Calculated properties

| formula | case | theory | smallest interatomic distance between non-bonded adsorbate Hf and surface H atoms [Å] | largest adsorption-induced change in Hf-O bond length [Å] | largest adsorption-induced change in C-O bond length [Å] |
|---|---|---|---|---|---|
| Hf(OtBu)4 adsorbed on β-Si3N4(0001) with 6.0 NH2 and 6.0 NH per nm² | adsorbed without dissociation, 0.67/nm² | r²SCAN+rVV10 | 3.49 | 0.020 | 0.017 |